At the PBEsol level, chemical (antisite) disorder in TiAl in P4/mmm, tetragonal (S$_{LRO}$ = 0.90, versus 1 for the ordered crystal and 0 for random site occupancy) shows a d$_{min}$(Al–Al) of 2.75 Å, a shortest Al–Ti distance of 2.70 Å and a d$_{min}$(Ti–Ti) of 2.74 Å.

At the PBEsol level, Al lattice sites left vacant at random in NiAl in Pm$\bar{3}$m, cubic (c = 11.8/100 per lattice site, or 24% relative to Al sites only) (remark: many defects may have changed form on relaxing; not fully relaxed) shows a d$_{min}$(Al–Al) of 2.54 Å, a shortest Al–Ni distance of 2.28 Å and a d$_{min}$(Ni–Ni) of 2.31 Å.

According to PBEsol, randomly distributed Al_Ta substitutional defects in TaC in Fm$\bar{3}$m, cubic (c = 12.0/100 per lattice site, or 24% relative to Ta sites only) has a d$_{min}$(Al–Al) of 2.94 Å, a shortest Al–Ta distance of 2.99 Å, a shortest Al–C distance of 2.09 Å, a d$_{min}$(Ta–Ta) of 3.05 Å, a shortest Ta–C distance of 2.14 Å and a d$_{min}$(C–C) of 3.02 Å.

At the PBEsol level, amorphous RuAl (melt-quenched) (remark: one sample is partly crystalline; a learned potential made the glass) shows a closest Al···Al contact of 2.48 Å, a shortest Al–Ru distance of 2.36 Å and a closest Ru···Ru contact of 2.31 Å.